Calculated properties

Within r2SCAN, Y2NiIr4Si3 [P-4m2] is found to have an yttrium electric field gradient (Vzz) of 2.83 ×10²¹ V/m², an EFG asymmetry parameter η at the Y site of 0.44, a nickel electric field gradient (Vzz) of -0.30 ×10²¹ V/m², an EFG asymmetry parameter η at the Ni site of 0.00, a Ni NQCC (absolute value) of 1.18 MHz and a maximum nickel nuclear quadrupole resonance (NQR) frequency of 0.592 MHz.

Mg3SeO6 [R-3] was studied in r2SCAN, where its valence-band separation Ev1 − Ev2 equals 0.12 eV.